crystal	symmetry	case	functional	substitution energy [eV]
rhombohedral Sb	-	Hf_Sb, 1 of 54 replaced	DFT (PBEsol)	0.69
Pb7S2Se3Te2	P-1	O_Se (site 1 of 2), 1 of 6 replaced	r2SCAN+rVV10	-0.24
CaGe2PdPt	Cmme	In_Ge (5-fold site), 1 of 12 replaced	MACE-MPA-0 (machine-learned potential)	0.33
KPrS2	R-3m	Bi substituting for Pr, 1 in 7	MACE-MPA-0 (machine-learned potential)	4.11